First-principles data

DFT-PBE run on YFe7Al5 in Imm2, No. 44 finished: formation energy = -0.31 eV/atom
r2SCAN+rVV10 run on ordered K0.5Na0.5PdS2 in C2/m, No. 12 finished: crystallographic density Dx = 3.98 g/cm^3, crystal binding energy relative to isolated atoms = 3.66 eV/atom
DFT-r2SCAN run on BaCd2 in Imma finished: crystallographic density Dx = 6.30 g/cm^3, crystal binding energy relative to isolated atoms = 1.77 eV/atom, DOS at the Fermi level = 0.58 per eV per atom
DFT-PBE run on TmIr2 in Fd-3m (remark: 4f levels left out) finished: theoretical band gap = 0.00 eV
DFT-r2SCAN run on Th2USb2As3 in P4/nmm, No. 129 finished: cell volume per atom = 26.6 Å³ per atom
DFT-PBE run on SrCO3 in Pnma, No. 62 finished: net spin moment = 0.00 μB/atom
DFT-r2SCAN run on TaCoSi in Pnma, no spin finished: crystallographic density Dx = 11.38 g/cm^3, crystal binding energy relative to isolated atoms = 6.46 eV/atom, DOS at the Fermi level = 0.217 per eV per atom
r2SCAN+U run on Cs3NiO2(O2)2 in P-1, No. 2 finished: formation energy = -1.10 eV/atom